- PtTeSe/WSi2N4 heterobilayer: HSE06 with r²SCAN's spin-orbit shift calculated Eg(WSi2N4) 2.73 eV, calculated Eg(PtTeSe) 1.13 eV
- cubic HfRu(110)/face-centered cubic Al(110) interface: r²SCAN+rVV10 W_sep 3.30 J/m², shortest nearest-neighbour distance across the interface 2.52 angstrom, contact potential difference Φ(HfRu) − Φ(Al) 0.251 eV
- P63/mcm Zr5Ge3(10-10) on Pnma LaGaO3(100): r²SCAN+rVV10 shortest nearest-neighbour distance across the interface 2.11 angstrom, dipole-induced potential shift at the interface 0.0428 eV
- Tm on top of GaP(110): r²SCAN with HSE06 band edges (remark: this method failed a lab check: a barrier's change between two contacts on one III–V crystal; this method failed a lab check: a barrier's change between two nitrides or other such compounds on Si or Ge; 4f levels left out) Schottky barrier to the conduction band 1.01 eV, Schottky barrier to the valence band 1.22 eV
- orthorhombic Si2CN4(100)/orthorhombic Ca2SiO4(100) interface: r²SCAN+rVV10 with HSE06 band edges valence band step from Ca2SiO4 to Si2CN4 0.0476 eV, conduction band step from Ca2SiO4 to Si2CN4 -0.114 eV
- Pmmm KAuO2(011) on Cmcm BaZnOS(110): r²SCAN+rVV10 W_sep 0.923 J/m², shortest nearest-neighbour distance across the interface 2.02 angstrom, dipole-induced potential shift at the interface -0.823 eV
- tetragonal ScVO4(100) with a body-centered cubic Na(110) overlayer: r²SCAN+rVV10 with HSE06 band edges (remark: this method failed a lab check: a barrier's change between two metals on one substrate) Schottky barrier to the conduction band 0.238 eV, Schottky barrier to the valence band 3.90 eV
- P-4m2 InGaSb2(001) [zincblende (100)] on Pm-3m BaSnO3(100): r²SCAN+rVV10 with HSE06 band edges valence band step from BaSnO3 to InGaSb2 3.02 eV
- HfO2(001) (baddeleyite structure)–Pt(111) interface: r²SCAN+rVV10 interface spacing 1.74 angstrom
- cubic CdTe(110)/rhombohedral BaTiO3(11-20) interface: r²SCAN+rVV10 with HSE06 band edges valence band step from BaTiO3 to CdTe 2.10 eV, conduction band step from BaTiO3 to CdTe -0.276 eV
- bilayer Sb2TeSe2: r²SCAN+rVV10 kn 39.5 GPa/nm, interlayer shear stiffness 16.1 GPa/nm, spacing between the closest atomic planes of the two layers 2.98 angstrom
- Im-3m Cr(100) on Ima2 Ba2In2O5(100): r²SCAN+rVV10 with HSE06 band edges (remark: this method failed a lab check: a barrier's change between two metals on one substrate) Schottky barrier to the conduction band 1.28 eV, Schottky barrier to the valence band 0.902 eV